DFT results

compound & space group & system & theory & result & experiment \\
\hline
rhombohedral perovskite LaAlO$_3$ & - & substitutional Ca impurity at the La site, 1 in 8 & r²SCAN+D3(BJ) & substitution energy 3.8 eV & - \\
corundum-type Ga$_2$O$_3$ & - & substitutional As impurity at the O site, 1 in 24 & DFT-HSE06 & calculated widest gap near the Fermi level 1.475 eV; calculated gap between filled and empty levels 1.475 eV; net spin moment of the cell 1 μB; largest spin moment on one atom 0.328 μB & undoped Ga2O3 (α, corundum, R-3c): band gap 5.1 eV \\
monoclinic Hg$_2$Zn$_2$S$_3$Se & Pm, monoclinic & neutral S vacancy defect (site 1 of 3), 32-atom cell & DFT-PBEsol & calculated widest gap near the Fermi level 1.090 eV; calculated gap between filled and empty levels 1.090 eV & - \\
trigonal Zn$_6$Se$_5$Te & P31m, trigonal & - & Stillinger-Weber (force field) & volume 24 Å³ per atom & - \\